Relaxed structures from a DFT study of interstitial H in amorphous Al-Sn-Zn oxide (Al:Sn:Zn = 1:2:4)

They can include metastable forms and reference structures, such as a clean host or a free molecule. Learned potentials proposed many of the starting structures, and made any amorphous part.

A periodic cell (Al10HO95Sn20Zn40, charge +1), relaxed in r2SCAN:
166
Lattice="12.6336 0 0 0 12.6336 0 0 0 12.6336" pbc="T T T"
O 2.601 11.144 0.303
O 12.089 12.096 0.296
Al 7.261 10.729 0.448
O 4.747 6.595 0.482
Zn 8.099 0.927 0.564
O 1.866 1.429 0.629
O 10.375 6.823 0.643
O 4.814 0.217 0.712
O 4.72 3.677 0.688
Zn 1.808 9.347 0.689
O 5.707 9.934 0.69
O 0.969 7.729 0.775
O 7.75 5.345 0.935
O 11.901 2.608 0.982
O 1.137 4.547 1.036
H 11.512 11.668 0.979
Sn 6.724 3.54 1.189
Sn 9.944 8.734 1.224
Zn 4.16 1.864 1.533
Zn 4.942 8.182 1.483
Sn 1.43 12.28 1.536
Zn 10.229 3.314 1.557
Sn 4.301 11.049 1.597
O 8.425 2.582 1.704
Zn 4.263 5.262 1.81
Zn 1.342 6.224 1.809
O 7.853 11.87 1.781
Sn 0.988 2.769 1.989
O 10.48 10.574 2.02
O 3.359 9.277 2.133
O 0.71 10.507 2.158
O 8.4 8.291 2.37
O 5.938 2.062 2.641
Zn 7.397 6.55 2.586
O 2.891 2.667 2.688
O 0.436 0.822 2.784
O 6.058 4.718 2.812
O 3.048 12.114 2.82
O 10.136 0.735 2.871
O 11.254 8.352 2.946
Zn 6.443 0.235 3.096
O 5.839 7.637 3.111
Al 11.949 10.041 3.158
O 5.596 11.078 3.233
Sn 9.211 11.611 3.309
O 10.39 3.65 3.534
O 3.435 5.439 3.563
O 1.21 6.778 3.61
Al 11.651 0.502 3.729
Zn 8.937 2.148 3.732
Zn 2.214 9.678 3.711
O 0.683 3.647 3.783
Zn 6.556 9.348 3.809
Al 5.976 3.329 3.935
Zn 9.295 8.327 4.152
O 11.314 11.441 4.225
O 8.021 0.339 4.419
Zn 9.526 5.165 4.378
O 8.399 10.14 4.429
O 7.629 3.385 4.55
Sn 2.752 3.527 4.459
Zn 5.154 6.319 4.451
O 8.353 6.612 4.503
O 0.425 9.438 4.527
Zn 4.19 11.934 4.462
Sn 12.284 7.428 4.632
Al 11.816 3.552 4.747
Al 2.372 6.394 4.943
O 11.759 1.659 4.992
O 4.666 3.21 5.046
O 5.388 0.561 5.178
O 11.376 5.454 5.196
O 3.454 10.346 5.206
O 3.749 7.393 5.415
O 10.72 8.254 5.493
O 2.265 1.943 5.68
O 6.244 8.591 5.697
O 2.373 4.875 5.817
Al 6.993 0.431 5.905
O 6.247 5.491 5.895
Zn 12.105 10.727 6.013
O 1.072 7.13 6.081
Zn 4.183 1.651 6.301
O 9.733 3.393 6.365
Sn 4.382 8.979 6.422
O 0.818 12.069 6.354
O 12.432 3.465 6.49
Sn 7.631 3.922 6.512
Zn 8.219 10.36 6.481
Sn 0.448 1.409 6.554
Sn 7.401 7.032 6.555
O 7.373 1.891 6.794
Zn 2.404 11.161 6.849
O 10.263 10.651 7.008
O 7.03 11.717 6.996
O 8.56 8.564 7.148
O 8.69 5.548 7.154
Sn 10.96 4.863 7.275
Zn 1.639 4.159 7.383
Al 1.289 8.159 7.447
Sn 10.544 8.632 7.45
O 2.638 9.279 7.444
O 12.542 9.273 7.518
O 3.72 12.372 7.602
Zn 9.954 2.017 7.722
O 11.463 0.819 7.838
O 10.998 6.724 7.953
O 4.476 2.275 8.139
O 5.251 9.616 8.126
O 1.388 1.962 8.326
O 6.593 3.947 8.31
Zn 5.551 11.571 8.403
O 0.224 4.925 8.517
O 6.554 7.032 8.452
Zn 6.735 1.997 8.643
Zn 4.66 4.261 8.554
Zn 10.686 11.665 8.57
O 2.915 4.843 8.72
O 10.569 3.756 8.968
Sn 3.24 1.021 9.099
O 1.382 7.529 9.077
O 8.774 1.685 9.271
Al 6.03 8.514 9.295
Zn 12.547 3.222 9.443
Zn 0.042 0.626 9.539
Zn 7.138 5.459 9.488
O 10.753 8.839 9.485
Zn 0.208 9.523 9.538
O 6.439 0.393 9.609
O 12.257 11.383 9.734
Sn 1.503 5.647 9.947
Zn 10.95 6.789 9.855
O 7.321 9.458 9.953
Zn 2.854 8.329 10.254
O 9.639 11.227 10.308
O 4.192 11.991 10.277
Zn 8.336 0.021 10.356
O 1.783 0.505 10.449
O 4.78 8.004 10.452
O 11.618 1.943 10.621
Sn 9.669 2.906 10.617
O 5.362 5.185 10.553
O 9.13 7.128 10.725
Sn 9.103 9.239 10.672
O 8.285 4.463 10.755
O 4.035 2 10.891
O 1.175 3.78 10.921
O 1.629 9.651 10.873
O 12.315 6.102 11.02
Zn 2.485 11.349 10.966
O 2.744 6.487 11.222
Sn 5.464 0.488 11.421
Zn 5.115 3.53 11.392
Al 4.491 6.502 11.378
Zn 11.403 10.984 11.405
Zn 2.09 2.205 11.524
O 9.457 1.302 11.914
O 7.154 12.085 11.957
O 11.027 9.199 12.125
O 6.594 2.207 12.154
O 10.402 4.16 12.233
Zn 12.423 4.384 12.25
Sn 9.101 5.723 12.156
Zn 12.125 7.52 12.318
Zn 11.358 1.21 12.419
O 8.494 9.581 12.593

A periodic cell (Al10HO95Sn20Zn40, charge +1), relaxed in HSE06:
166
Lattice="12.6336 0 0 0 12.6336 0 0 0 12.6336" pbc="T T T"
O 2.587 11.135 0.318
O 12.072 12.096 0.292
O 4.74 6.611 0.463
Al 7.263 10.742 0.455
Zn 8.1 0.943 0.563
O 1.827 1.423 0.629
O 10.366 6.83 0.644
O 4.792 0.223 0.709
O 4.744 3.686 0.711
O 0.979 7.719 0.745
O 5.705 9.959 0.693
Zn 1.81 9.339 0.779
O 7.758 5.331 0.926
O 11.883 2.599 1.007
O 1.111 4.529 1.045
H 11.507 11.676 0.979
Sn 6.736 3.542 1.21
Sn 9.938 8.736 1.218
Zn 4.96 8.199 1.464
Sn 1.426 12.281 1.537
Zn 4.177 1.882 1.553
Zn 10.227 3.329 1.579
Sn 4.296 11.063 1.594
O 8.425 2.586 1.719
Zn 4.296 5.283 1.809
Zn 1.308 6.218 1.799
O 7.862 11.875 1.786
Sn 0.97 2.759 1.991
O 10.471 10.563 2.028
O 3.372 9.295 2.148
O 0.697 10.517 2.158
O 8.411 8.295 2.363
Zn 7.414 6.554 2.596
O 5.943 2.066 2.652
O 2.866 2.653 2.687
O 0.429 0.81 2.783
O 6.079 4.715 2.816
O 3.035 12.098 2.821
O 10.132 0.723 2.895
O 11.257 8.35 2.948
Zn 6.461 0.237 3.108
O 5.843 7.638 3.094
Al 11.943 10.038 3.157
O 5.591 11.091 3.221
Sn 9.213 11.608 3.307
O 3.431 5.438 3.549
O 10.389 3.649 3.558
O 1.19 6.764 3.603
Al 11.652 0.492 3.736
Zn 2.232 9.714 3.738
Zn 8.94 2.151 3.752
O 0.675 3.629 3.782
Zn 6.553 9.347 3.812
Al 5.972 3.335 3.943
Zn 9.307 8.33 4.15
O 11.31 11.433 4.223
O 8.021 0.331 4.428
Sn 2.739 3.524 4.446
Zn 9.547 5.171 4.442
O 8.402 10.146 4.418
Zn 5.145 6.336 4.451
O 8.361 6.618 4.498
O 0.431 9.44 4.516
Zn 4.206 11.937 4.458
O 7.615 3.375 4.571
Sn 12.293 7.438 4.629
Al 11.816 3.539 4.756
Al 2.37 6.391 4.917
O 11.771 1.646 4.999
O 4.645 3.211 5.028
O 5.388 0.567 5.2
O 11.395 5.453 5.216
O 3.475 10.355 5.225
O 3.731 7.403 5.401
O 10.74 8.254 5.494
O 2.255 1.96 5.69
O 6.221 8.569 5.691
O 2.368 4.877 5.79
Al 6.996 0.438 5.913
O 6.25 5.491 5.88
Zn 12.103 10.721 6.01
O 1.073 7.131 6.06
Zn 4.176 1.67 6.305
O 9.742 3.415 6.37
Sn 4.375 8.968 6.421
O 0.818 12.064 6.366
O 12.434 3.448 6.494
Sn 7.626 3.926 6.515
Sn 7.395 7.026 6.542
Zn 8.237 10.368 6.474
Sn 0.45 1.399 6.558
O 7.395 1.894 6.797
Zn 2.411 11.161 6.862
O 10.27 10.632 7.014
O 7.042 11.723 6.998
O 8.675 5.547 7.121
O 8.564 8.553 7.104
Sn 10.986 4.855 7.278
Zn 1.634 4.178 7.359
Al 1.291 8.143 7.435
Sn 10.536 8.617 7.446
O 2.634 9.265 7.429
O 12.539 9.248 7.518
O 3.717 12.363 7.633
Zn 9.962 2.027 7.723
O 11.457 0.814 7.827
O 10.966 6.711 7.949
O 5.247 9.602 8.115
O 4.461 2.267 8.151
O 1.373 1.922 8.332
O 6.59 3.943 8.298
O 6.564 7.026 8.436
Zn 5.558 11.568 8.404
O 0.218 4.925 8.502
Zn 6.768 1.996 8.647
Zn 4.649 4.246 8.567
Zn 10.67 11.664 8.572
O 2.896 4.82 8.715
O 10.579 3.757 8.964
O 1.407 7.489 9.044
Sn 3.251 1.011 9.114
O 8.789 1.699 9.282
Al 6.033 8.5 9.279
Zn 12.56 3.215 9.427
Zn 0.052 0.623 9.534
Zn 7.134 5.447 9.483
O 10.718 8.84 9.472
Zn 0.229 9.572 9.491
O 6.442 0.407 9.63
O 12.229 11.397 9.744
Zn 10.935 6.797 9.85
Sn 1.5 5.638 9.933
O 7.323 9.435 9.938
Zn 2.856 8.31 10.22
O 9.616 11.219 10.31
O 4.208 12.009 10.294
Zn 8.339 0.04 10.377
O 1.8 0.504 10.448
O 4.788 7.989 10.432
O 5.355 5.172 10.546
O 11.621 1.949 10.618
Sn 9.687 2.916 10.615
O 8.314 4.47 10.748
Sn 9.091 9.234 10.673
O 9.13 7.133 10.754
O 1.657 9.667 10.784
O 4.04 2.002 10.9
O 1.172 3.784 10.911
O 12.318 6.112 11.003
Zn 2.506 11.348 10.98
O 2.751 6.471 11.194
Sn 5.465 0.502 11.432
Zn 5.117 3.532 11.422
Al 4.491 6.498 11.362
Zn 11.373 10.983 11.409
Zn 2.087 2.2 11.524
O 9.454 1.325 11.908
O 7.144 12.101 11.974
O 11.009 9.196 12.126
O 6.589 2.212 12.185
O 10.407 4.165 12.234
Zn 12.426 4.393 12.237
Sn 9.108 5.719 12.161
Zn 12.118 7.528 12.308
Zn 11.357 1.222 12.419
O 8.488 9.592 12.59

A periodic cell (Al10O95Sn20Zn40), relaxed in r2SCAN:
165
Lattice="12.6336 0 0 0 12.6336 0 0 0 12.6336" pbc="T T T"
O 12.403 12.216 0.044
O 2.611 11.111 0.258
Al 7.238 10.713 0.441
O 4.731 6.574 0.477
Zn 8.114 0.901 0.552
O 2.005 1.453 0.646
O 10.352 6.796 0.644
O 4.82 0.192 0.713
O 4.705 3.662 0.668
O 0.953 7.694 0.739
Zn 1.797 9.314 0.657
O 5.687 9.918 0.679
O 11.937 2.619 0.943
O 7.72 5.319 0.916
O 1.176 4.529 1.024
Sn 6.703 3.507 1.18
Sn 9.901 8.701 1.223
Sn 1.306 12.246 1.375
Zn 4.09 1.847 1.468
Zn 10.238 3.26 1.533
Zn 4.916 8.165 1.48
Sn 4.255 11.027 1.569
O 8.415 2.565 1.69
Zn 4.244 5.239 1.808
Zn 1.332 6.21 1.799
O 7.83 11.861 1.768
Sn 1.019 2.747 1.982
O 3.335 9.243 2.098
O 0.674 10.456 2.102
O 10.395 10.495 2.055
O 8.364 8.236 2.37
O 5.915 2.049 2.624
Zn 7.358 6.512 2.583
O 0.436 0.811 2.724
O 2.914 2.674 2.712
O 6.042 4.699 2.801
O 2.934 11.991 2.806
O 10.114 0.733 2.855
O 11.249 8.306 2.929
Zn 6.418 0.215 3.051
O 5.809 7.617 3.113
Al 11.906 10.03 3.103
O 5.562 11.065 3.208
Sn 9.196 11.599 3.295
O 10.384 3.63 3.516
O 3.434 5.434 3.577
O 1.195 6.736 3.605
Zn 2.163 9.837 3.631
Al 11.652 0.491 3.674
Zn 8.92 2.133 3.719
O 0.68 3.632 3.769
Zn 6.53 9.335 3.796
Al 5.956 3.306 3.923
Zn 9.272 8.311 4.142
O 11.3 11.442 4.191
O 7.994 0.321 4.397
Zn 9.529 5.157 4.353
O 8.371 10.125 4.418
Zn 4.144 11.939 4.409
O 7.612 3.366 4.534
Sn 2.743 3.526 4.471
Zn 5.136 6.304 4.463
O 8.337 6.587 4.5
O 0.393 9.455 4.495
Sn 12.281 7.442 4.602
Al 11.812 3.529 4.726
Al 2.356 6.386 4.949
O 11.769 1.632 4.958
O 4.662 3.209 5.057
O 5.358 0.541 5.15
O 11.363 5.431 5.184
O 3.444 10.344 5.2
O 3.744 7.352 5.465
O 10.706 8.236 5.476
O 2.257 1.924 5.667
O 6.231 8.573 5.688
O 2.333 4.864 5.828
Al 6.963 0.409 5.878
O 6.238 5.469 5.896
Zn 12.09 10.717 5.977
O 1.058 7.145 6.061
Zn 4.176 1.632 6.287
O 0.809 12.054 6.343
O 9.708 3.35 6.364
Sn 4.37 8.974 6.41
Sn 0.435 1.39 6.546
O 12.402 3.436 6.473
Sn 7.627 3.895 6.499
Sn 7.397 7.01 6.54
Zn 8.207 10.345 6.467
O 7.329 1.868 6.774
Zn 2.399 11.154 6.833
O 10.251 10.639 7.004
O 7.007 11.698 6.973
O 8.69 5.526 7.133
O 8.554 8.546 7.125
Sn 10.951 4.842 7.25
Zn 1.665 4.082 7.403
Al 1.28 8.161 7.434
Sn 10.539 8.613 7.433
O 2.633 9.278 7.446
O 12.53 9.265 7.502
O 3.713 12.37 7.588
Zn 9.971 1.998 7.735
O 11.479 0.799 7.853
O 10.993 6.703 7.936
O 4.481 2.271 8.12
O 5.252 9.6 8.119
O 1.411 2.011 8.285
O 6.603 3.929 8.306
O 6.561 7.014 8.443
Zn 5.536 11.558 8.393
Zn 4.674 4.256 8.54
O 0.234 4.902 8.495
Zn 6.738 1.975 8.634
Zn 10.683 11.605 8.6
O 2.93 4.836 8.718
O 10.554 3.756 8.95
Sn 3.235 1.029 9.077
O 1.378 7.512 9.056
O 8.775 1.663 9.273
Al 6.046 8.502 9.285
Zn 12.551 3.205 9.419
Zn 7.147 5.445 9.48
O 10.749 8.81 9.467
Zn 0.176 9.495 9.543
O 6.435 0.37 9.597
Zn 12.624 0.584 9.595
Zn 10.932 6.755 9.838
O 12.239 11.34 9.751
Sn 1.497 5.635 9.929
O 7.352 9.433 9.931
Zn 2.86 8.318 10.225
O 9.652 11.218 10.339
O 4.175 11.983 10.261
Zn 8.338 12.627 10.349
O 1.773 0.516 10.402
O 4.791 7.992 10.441
O 5.371 5.177 10.548
O 11.611 1.968 10.604
Sn 9.68 2.888 10.617
O 8.283 4.437 10.744
O 9.128 7.109 10.724
Sn 9.131 9.239 10.687
O 1.626 9.627 10.847
O 4.037 1.987 10.871
O 1.182 3.77 10.904
Zn 2.443 11.349 10.937
O 12.305 6.076 11.005
O 2.748 6.48 11.194
Sn 5.454 0.466 11.411
Zn 5.115 3.517 11.374
Al 4.491 6.491 11.369
Zn 2.083 2.193 11.517
Zn 11.495 10.986 11.549
O 9.484 1.294 11.925
O 7.147 12.065 11.941
O 6.585 2.185 12.139
O 10.987 9.171 12.113
O 10.395 4.147 12.231
Zn 12.434 4.345 12.248
Sn 9.084 5.697 12.15
Zn 12.088 7.485 12.314
Zn 11.397 1.149 12.417
O 8.455 9.546 12.595

A periodic cell (Al10HO95Sn20Zn40, net moment 1 μB), relaxed in r2SCAN:
166
Lattice="12.6336 0 0 0 12.6336 0 0 0 12.6336" pbc="T T T"
O 2.591 11.105 0.23
Al 7.245 10.728 0.431
Zn 8.129 0.944 0.542
O 4.747 6.589 0.454
O 2.015 1.462 0.634
O 10.341 6.864 0.648
O 4.799 0.202 0.706
O 4.719 3.687 0.669
O 0.887 7.735 0.703
Zn 1.783 9.322 0.7
O 5.685 9.94 0.661
O 11.941 2.663 0.916
O 1.197 4.556 1.016
O 7.716 5.373 1.006
Sn 6.71 3.542 1.205
Sn 9.901 8.763 1.206
Sn 1.286 12.267 1.329
Zn 4.12 1.867 1.472
Zn 4.919 8.183 1.458
Zn 10.255 3.321 1.553
Sn 4.245 11.037 1.553
O 8.428 2.604 1.688
Zn 4.249 5.265 1.798
Zn 1.292 6.256 1.754
O 7.844 11.885 1.757
Sn 1.032 2.768 1.956
O 10.412 10.552 2.03
O 3.329 9.254 2.088
O 0.653 10.492 2.072
O 8.339 8.359 2.352
O 5.931 2.056 2.634
Zn 7.379 6.594 2.579
O 0.432 0.834 2.688
O 2.924 2.68 2.698
O 10.118 0.77 2.841
O 6.021 4.693 2.836
O 2.914 11.979 2.8
O 11.229 8.357 2.933
Zn 6.438 0.221 3.029
O 5.797 7.638 3.094
Al 11.905 10.071 3.097
O 5.564 11.084 3.187
Sn 9.209 11.632 3.287
O 10.362 3.676 3.552
O 3.436 5.451 3.561
O 1.195 6.763 3.571
Zn 2.17 9.907 3.629
Al 11.658 0.527 3.656
Zn 8.931 2.163 3.701
O 0.699 3.661 3.739
Zn 6.559 9.351 3.758
Al 5.969 3.304 3.949
Zn 9.303 8.369 4.115
O 11.304 11.48 4.182
O 8.002 0.338 4.393
Sn 2.758 3.551 4.448
Zn 9.55 5.258 4.426
Zn 5.157 6.294 4.44
O 8.318 6.668 4.427
O 8.39 10.162 4.415
Zn 4.158 11.969 4.388
O 0.4 9.494 4.478
O 7.622 3.341 4.579
Sn 12.298 7.473 4.59
Al 11.842 3.581 4.7
O 11.783 1.675 4.93
Al 2.373 6.413 4.911
O 4.662 3.217 5.067
O 5.37 0.556 5.159
O 11.385 5.427 5.188
O 3.46 10.377 5.189
O 3.77 7.367 5.434
O 10.712 8.222 5.471
O 2.27 1.941 5.634
O 6.255 8.603 5.665
O 2.339 4.893 5.799
Al 6.973 0.399 5.872
O 6.254 5.47 5.889
O 1.088 7.178 6.024
Zn 12.107 10.731 5.987
Zn 4.174 1.645 6.286
O 0.823 12.081 6.327
O 12.426 3.466 6.449
Sn 4.386 8.992 6.38
Zn 8.23 10.322 6.448
Sn 0.456 1.429 6.514
Sn 7.672 3.882 6.529
Sn 7.411 7.021 6.488
O 9.71 3.239 6.624
O 7.387 1.824 6.815
Zn 2.411 11.174 6.825
O 8.802 5.543 6.864
O 10.288 10.6 6.96
O 7.02 11.676 6.959
O 8.574 8.531 7.119
Sn 10.959 4.789 7.292
Zn 1.686 4.123 7.377
Al 1.304 8.169 7.419
Sn 10.565 8.564 7.442
O 2.652 9.296 7.424
O 12.55 9.261 7.49
Zn 9.727 1.605 7.63
O 3.735 12.392 7.577
O 11.552 0.913 7.84
H 9.244 12.549 7.826
O 11.087 6.688 7.912
O 4.53 2.291 8.123
O 5.272 9.596 8.097
O 1.481 2.04 8.254
O 6.647 3.975 8.307
O 6.616 6.994 8.427
Zn 5.557 11.552 8.402
Zn 4.691 4.295 8.542
O 0.233 4.815 8.524
Zn 6.675 2.008 8.645
Zn 10.524 11.623 8.589
O 2.933 4.838 8.715
O 1.437 7.464 9.002
Sn 3.254 1.044 9.068
O 10.371 4.382 9.249
O 8.717 1.828 9.312
Al 6.065 8.487 9.254
Zn 0.067 3.15 9.444
O 10.727 8.851 9.44
Zn 0.097 9.527 9.509
O 6.451 0.377 9.598
Zn 12.611 0.58 9.56
Zn 7.128 5.467 9.56
O 12.12 11.378 9.666
Zn 10.792 6.342 9.793
Sn 1.503 5.645 9.933
O 7.36 9.422 9.909
Zn 2.853 8.338 10.168
O 4.175 11.998 10.253
Zn 8.362 0.105 10.391
O 1.756 0.529 10.373
O 4.79 7.986 10.396
O 9.605 11.255 10.38
O 11.558 2.057 10.496
O 5.317 5.176 10.518
Sn 9.658 3.036 10.612
O 9.116 7.086 10.714
Sn 9.141 9.222 10.659
O 1.599 9.661 10.722
O 4.056 1.996 10.858
O 1.232 3.776 10.937
O 8.122 4.448 10.928
Zn 2.438 11.353 10.905
O 12.329 6.077 11.002
O 2.73 6.517 11.206
Sn 5.46 0.47 11.412
Zn 5.154 3.522 11.386
Al 4.47 6.508 11.352
Zn 2.13 2.196 11.516
Zn 11.431 11.053 11.512
O 9.482 1.371 11.891
O 7.153 12.092 11.948
O 10.976 9.224 12.083
O 6.572 2.18 12.171
Zn 12.443 4.404 12.246
Sn 9.044 5.753 12.214
Zn 12.061 7.553 12.197
Zn 11.395 1.228 12.35
O 10.378 4.221 12.272
O 8.449 9.558 12.563
O 12.402 12.282 12.596

A periodic cell (Al10HO95Sn20Zn40, net moment 1 μB), relaxed in HSE06:
166
Lattice="12.6336 0 0 0 12.6336 0 0 0 12.6336" pbc="T T T"
O 12.396 12.304 0.016
O 2.576 11.164 0.279
O 4.773 6.597 0.436
Al 7.266 10.72 0.392
Zn 8.137 0.959 0.517
O 10.349 6.864 0.644
O 2.026 1.476 0.672
O 4.723 3.677 0.651
O 0.903 7.742 0.701
Zn 1.788 9.342 0.655
O 5.714 9.956 0.678
O 4.876 0.219 0.782
O 11.956 2.675 0.923
O 1.206 4.557 1.044
O 7.731 5.37 0.963
Sn 6.716 3.554 1.174
Sn 9.909 8.762 1.182
Zn 4.937 8.198 1.435
Sn 1.28 12.284 1.361
Zn 4.117 1.888 1.495
Zn 10.258 3.348 1.525
Sn 4.247 11.047 1.532
O 8.425 2.611 1.663
O 7.866 11.875 1.719
Zn 4.27 5.274 1.776
Zn 1.294 6.272 1.76
Sn 1.028 2.78 1.977
O 10.418 10.544 2.01
O 3.345 9.272 2.057
O 0.654 10.504 2.073
O 8.368 8.351 2.334
O 5.937 2.076 2.633
Zn 7.395 6.603 2.552
O 0.437 0.853 2.712
O 2.905 2.678 2.733
O 10.117 0.776 2.835
O 6.038 4.717 2.792
O 2.916 11.952 2.826
Zn 6.445 0.213 2.881
O 11.238 8.368 2.943
O 5.818 7.65 3.077
Al 11.904 10.084 3.08
O 5.568 11.101 3.179
Sn 9.221 11.644 3.234
O 10.377 3.679 3.522
O 3.441 5.471 3.545
O 1.198 6.775 3.581
Zn 2.184 9.979 3.599
Al 11.651 0.537 3.652
Zn 8.919 2.189 3.664
Zn 6.567 9.36 3.743
O 0.689 3.661 3.762
Al 5.976 3.347 3.908
Zn 9.353 8.351 4.08
O 11.297 11.49 4.159
O 7.956 0.356 4.311
Sn 2.738 3.587 4.448
Zn 9.569 5.257 4.362
Zn 5.163 6.33 4.428
O 8.35 6.672 4.436
O 8.429 10.176 4.362
Zn 4.184 11.954 4.378
O 0.411 9.525 4.466
O 7.61 3.364 4.563
Sn 12.338 7.531 4.591
Al 11.823 3.582 4.71
O 11.762 1.679 4.933
Al 2.396 6.448 4.896
O 4.661 3.244 5.009
O 11.372 5.419 5.198
O 3.461 10.405 5.248
O 5.321 0.474 5.336
O 3.788 7.398 5.429
O 10.751 8.23 5.484
O 2.251 2.025 5.718
O 6.272 8.626 5.669
Al 6.994 0.501 5.791
O 2.36 4.936 5.788
O 6.277 5.5 5.873
O 1.116 7.212 6.021
Zn 12.135 10.738 5.956
Zn 4.197 1.755 6.237
Zn 8.463 10.286 6.332
O 0.837 12.106 6.306
Sn 4.41 9.011 6.382
Sn 0.403 1.42 6.516
O 9.684 3.297 6.521
O 12.386 3.452 6.476
Sn 7.64 3.918 6.505
Sn 7.438 7.046 6.481
O 7.347 1.875 6.785
O 8.765 5.553 6.941
Zn 2.387 11.166 6.878
O 7.4 11.789 6.884
O 10.36 10.609 6.98
O 8.63 8.531 7.111
Sn 10.908 4.834 7.232
Zn 1.613 4.198 7.332
Al 1.35 8.17 7.435
Sn 10.623 8.57 7.455
O 2.708 9.28 7.465
O 12.604 9.265 7.508
Zn 9.85 1.796 7.669
O 11.458 0.781 7.804
H 7.286 11.945 7.828
O 11.055 6.687 7.918
O 3.557 12.302 7.944
O 4.479 2.341 8.066
O 5.329 9.619 8.099
O 1.313 2.021 8.293
O 6.636 3.955 8.291
O 6.626 6.999 8.397
Zn 4.701 4.355 8.521
O 0.239 4.902 8.509
Zn 6.654 1.969 8.625
Zn 10.727 11.544 8.611
O 2.909 4.769 8.71
Zn 5.056 11.367 8.907
Sn 3.099 1.278 9.004
O 1.475 7.468 9.018
O 10.455 4.254 9.192
Al 6.115 8.476 9.249
O 8.738 1.741 9.27
O 10.788 8.868 9.437
O 6.378 0.295 9.529
Zn 12.551 3.28 9.464
Zn 7.143 5.452 9.521
Zn 0.003 0.61 9.57
Zn 0.173 9.495 9.554
Zn 10.842 6.298 9.787
O 12.284 11.375 9.761
Sn 1.532 5.635 9.93
O 7.417 9.39 9.902
Zn 2.893 8.321 10.201
O 9.659 11.238 10.306
Zn 8.398 0.063 10.389
O 1.825 0.545 10.394
O 4.839 7.964 10.379
O 11.549 2.029 10.486
O 5.33 5.148 10.499
Sn 9.636 2.993 10.6
Sn 9.198 9.218 10.643
O 9.188 7.076 10.703
O 4.347 11.622 10.689
O 4.07 1.925 10.8
O 1.655 9.629 10.814
O 1.223 3.765 10.92
O 8.175 4.447 10.869
Zn 2.437 11.374 10.944
O 12.361 6.064 11.004
O 2.778 6.486 11.185
Al 4.514 6.492 11.338
Sn 5.481 0.438 11.441
Zn 5.143 3.483 11.364
Zn 11.486 11.047 11.543
Zn 2.116 2.19 11.551
O 9.488 1.364 11.872
O 7.206 12.102 11.925
O 6.57 2.171 12.14
O 10.991 9.22 12.08
O 10.386 4.209 12.242
Sn 9.07 5.747 12.19
Zn 12.069 7.531 12.216
Zn 12.469 4.403 12.259
Zn 11.405 1.248 12.353
O 8.476 9.557 12.535
